Simulation summary

Li3Al2GaO6 in C2/m | r2SCAN | average electron effective mass: 0.53 m0
CoNiCu in P4/nmm, (1 0 0) surface plane, 6.2 Å slab | PBEsol | E_surf: 2.50 J/m^2
Pd4Ag3Te in I4/mmm, neutral Ag_Te center, 32-atom cell, μi = μi(pure element) | MS-B86bl (remark: doubtful: it includes the strain energy of another functional's geometry) | defect formation enthalpy ΔHf: 0.73 eV
LiZnCl3 in C2/m, nanosheet, 2L | optPBE-vdW | EA: 3.48 eV
Y4ScSb5, (100)-cut slab, approximately 14 Å thick, {310} in cubic notation, with dysprosium replacing the outermost yttrium | PBEsol | avg. NN distance rNN: 2.952 Å | geometric thickness (center to center of the outermost atoms): 13.74 Å | minimum distance d_min from a substitution site to any atom in the rest of the slab: 2.973 Å
Sc5Pd2As in Fmmm, neutral As-on-Pd antisite, 32-atom cell, from the pure elements | PET-OMat-S (machine-learned potential) | defect formation enthalpy ΔHf: -0.78 eV
ZrVSe4 in P21, (0 0 1) surface plane, 13.1 Å slab | HSE06 | D(E) averaged from about 0.2 eV below to about 0.2 eV above EF: 0.085 states/eV per atom | spin polarization near the Fermi level: 24.10 % | largest local magnetic moment (spin contribution): 1.613 Bohr magnetons
NaN3 (sodium azide) in R-3m, (10-10) surface plane, 6.3 Å slab | rMS-RPBEl (remark: doubtful: it includes the strain energy of another functional's geometry) | E_surf: 0.28 J/m^2
Co3CuAl4 in P2/m, (110) surface, 11.5 Å film | PBEsol | D(E) averaged from about 0.2 eV below to about 0.2 eV above EF: 0.624 states/eV per atom
NbRu5 in Cmmm, (1 0 0) surface plane, 3.8 Å slab | r2SCAN | D(E) averaged from about 0.2 eV below to about 0.2 eV above EF: 1.503 states/eV per atom
Sc4Ge2Sb in I-42d, Si_Ge center, 1/8 substitution | r2SCAN | D(E) averaged from about 0.4 eV below to about 0.4 eV above EF: 0.730 states/eV per atom
Li4Tl2Al2Se3S5 in P1 | PBEsol | average distance from S to its 4 nearest neighbors: 2.423 Å